[r2SCAN with spin–orbit coupling] Sr3In2O6 (I4/mmm): intrinsic electrical conductivity in the a direction divided by the relaxation time at 900 K = 0.0011 ×10¹⁸ per Ω m s, intrinsic electrical conductivity in the c direction divided by the relaxation time at 900 K = 0.00024 ×10¹⁸ per Ω m s
[r2SCAN with spin–orbit coupling] AgAsSe3F6 (C2/m): undoped electrical conductivity over relaxation time at 900 K = 5.3e-05 ×10¹⁸ per Ω m s
[r2SCAN with spin–orbit coupling] Mg₂ZnN₂ (No. 12) (remark: The undoped crystal's own electrons and holes change the coefficient by 10 μV/K or more up to 10¹⁹ per cm³ at 900 K, and the second set's often at heavier doping and lower temperature too. Those values hang on the gap, and on giving electrons and holes the same relaxation time. r2SCAN usually makes a gap too narrow. HSE06 gives these bands a gap of 1.71 eV): largest principal value of the undoped σ/τ tensor at 600 K = 0.00072 ×10¹⁸ per Ω m s, largest principal value of the undoped σ/τ tensor at 900 K = 0.036 ×10¹⁸ per Ω m s, undoped σ/τ along the second-best conducting axis at 600 K = 0.00054 ×10¹⁸ per Ω m s, undoped σ/τ along the second-best conducting axis at 900 K = 0.026 ×10¹⁸ per Ω m s, σ_3/τ (undoped, 600 K) = 0.00043 ×10¹⁸ per Ω m s, σ_3/τ (undoped, 900 K) = 0.022 ×10¹⁸ per Ω m s
[r2SCAN with spin–orbit coupling] ordered CuIn₀.₅Ga₀.₅Se₂ (No. 121) (remark: The undoped crystal's own electrons and holes change the coefficient by 10 μV/K or more up to 10¹⁹ per cm³ at 300 K, up to 10¹⁹ at 600 K and up to 10²⁰ at 900 K, and the second set's often at heavier doping and lower temperature too. Those values, of which some even have their sign reversed, hang on the gap, and on giving electrons and holes the same relaxation time. r2SCAN usually makes a gap too narrow. HSE06 gives these bands a gap of 0.78 eV): undoped electrical conductivity over relaxation time at 300 K = 0.18 ×10¹⁸ per Ω m s, undoped electrical conductivity over relaxation time at 600 K = 0.94 ×10¹⁸ per Ω m s, undoped electrical conductivity over relaxation time at 900 K = 2.2 ×10¹⁸ per Ω m s
[r2SCAN with spin–orbit coupling] Ca₆Te₅Se (No. 12): largest principal value of the undoped σ/τ tensor at 900 K = 0.00023 ×10¹⁸ per Ω m s, undoped σ/τ along the second-best conducting axis at 900 K = 0.00023 ×10¹⁸ per Ω m s, σ_3/τ (undoped, 900 K) = 0.00022 ×10¹⁸ per Ω m s
[r2SCAN with spin–orbit coupling] molybdenum sulfide selenide (No. 187) (remark: The undoped crystal's own electrons and holes change the coefficient by 10 μV/K or more up to 10¹⁸ per cm³ at 600 K and up to 10¹⁹ at 900 K, and the second set's often at heavier doping and lower temperature too. Those values hang on the gap, and on giving electrons and holes the same relaxation time. r2SCAN usually makes a gap too narrow. HSE06 gives these bands a gap of 0.97 eV): undoped electrical conductivity over relaxation time at 600 K = 0.015 ×10¹⁸ per Ω m s, undoped electrical conductivity over relaxation time at 900 K = 0.20 ×10¹⁸ per Ω m s
[HSE06 with spin–orbit coupling] PtGeSe (Pca21): intrinsic electrical conductivity in the a direction divided by the relaxation time at 600 K = 0.0016 ×10¹⁸ per Ω m s, intrinsic electrical conductivity in the a direction divided by the relaxation time at 900 K = 0.055 ×10¹⁸ per Ω m s, undoped electrical conductivity over relaxation time along the b axis at 600 K = 0.0016 ×10¹⁸ per Ω m s, undoped electrical conductivity over relaxation time along the b axis at 900 K = 0.055 ×10¹⁸ per Ω m s, intrinsic electrical conductivity in the c direction divided by the relaxation time at 600 K = 0.0016 ×10¹⁸ per Ω m s, intrinsic electrical conductivity in the c direction divided by the relaxation time at 900 K = 0.059 ×10¹⁸ per Ω m s
[r2SCAN with spin–orbit coupling] palladium thiophosphate (No. 164): intrinsic electrical conductivity in the a direction divided by the relaxation time at 900 K = 0.00039 ×10¹⁸ per Ω m s, intrinsic electrical conductivity in the c direction divided by the relaxation time at 900 K = 0.00030 ×10¹⁸ per Ω m s
[r2SCAN with spin–orbit coupling] β-silver selenide (remark: The undoped crystal's own electrons and holes change the coefficient by 10 μV/K or more up to 10²⁰ per cm³ at 300 K, up to 10²⁰ at 600 K and up to 10²¹ at 900 K, and the second set's often at heavier doping and lower temperature too. Those values, of which some even have their sign reversed, hang on the overlap, and on giving electrons and holes the same relaxation time. r2SCAN can close a real gap. HSE06 gives these bands no gap): undoped electrical conductivity over relaxation time at 300 K = 3.0 ×10¹⁸ per Ω m s, undoped electrical conductivity over relaxation time at 600 K = 5.4 ×10¹⁸ per Ω m s, undoped electrical conductivity over relaxation time at 900 K = 8.3 ×10¹⁸ per Ω m s
[HSE06 with spin–orbit coupling] tin sesquisulfide (No. 11): largest principal value of the undoped σ/τ tensor at 600 K = 0.0011 ×10¹⁸ per Ω m s, largest principal value of the undoped σ/τ tensor at 900 K = 0.037 ×10¹⁸ per Ω m s, undoped σ/τ along the second-best conducting axis at 600 K = 0.00065 ×10¹⁸ per Ω m s, undoped σ/τ along the second-best conducting axis at 900 K = 0.031 ×10¹⁸ per Ω m s, σ_3/τ (undoped, 600 K) = 0.00046 ×10¹⁸ per Ω m s, σ_3/τ (undoped, 900 K) = 0.021 ×10¹⁸ per Ω m s
[HSE06 with spin–orbit coupling] IrGa₃ (No. 136): undoped electrical conductivity over relaxation time at 300 K = 2.3 ×10¹⁸ per Ω m s, undoped electrical conductivity over relaxation time at 600 K = 4.9 ×10¹⁸ per Ω m s, undoped electrical conductivity over relaxation time at 900 K = 8.4 ×10¹⁸ per Ω m s
[r2SCAN with spin–orbit coupling] KSb₂ (No. 12) (remark: The undoped crystal's own electrons and holes change the coefficient by 10 μV/K or more up to 10¹⁹ per cm³ at 600 K and up to 10²⁰ at 900 K, and the second set's often at heavier doping and lower temperature too. Those values, of which some even have their sign reversed, hang on the gap, and on giving electrons and holes the same relaxation time. r2SCAN usually makes a gap too narrow. HSE06 gives these bands a gap of 0.64 eV): undoped electrical conductivity over relaxation time at 300 K = 0.00066 ×10¹⁸ per Ω m s, undoped electrical conductivity over relaxation time at 600 K = 0.13 ×10¹⁸ per Ω m s, undoped electrical conductivity over relaxation time at 900 K = 0.94 ×10¹⁸ per Ω m s